Simulation summary

HSE06 ΔSCF on r²SCAN+rVV10 geometries gives a surface O atom (bonded to Si, and to Ga of the adsorbate; 0.3 Å below the adsorbate-free surface's top heavy atom) beside the adsorbed product of the step O-GaEt2* + O3 → O-GaEt(OOOEt)* (earlier: GaEt3 binds at O-H and loses Et as C2H6) on α-cristobalite SiO2(101) with 4.9 Q³ silanols/nm² (adsorbate coverage of 0.61 per nm²) (remark: its lab check passed, but had no case like this; the product may have lower forms) an O 1s binding energy (referenced to the vacuum level of the adsorbate-free surface, calibrated to one measured line) of 536.52 eV and a ΔEB(O 1s) relative to the substrate line of -1.44 eV.

PBEsol ΔSCF on r²SCAN+rVV10 geometries predicts that a surface O atom (bonded to 2 H and Hf; donating an H bond to Cl, donating an H bond to O; 2.8 Å below the adsorbate-free surface's top heavy atom) beside reacted WCl6 (split into Cl5W (on Hf and O) and Cl (on Hf)) on amorphous HfO2 with 6.7 OH groups/nm² (adsorbate coverage of 0.84 per nm²) (remark: its lab check passed, but had no case like this; one small patch, and a learned potential made the glass; other products may be lower) has an O 1s binding energy (referenced to the vacuum level of the adsorbate-free surface, calibrated to one measured line) of 537.42 eV and a ΔEB(O 1s) relative to the substrate line of 2.91 eV.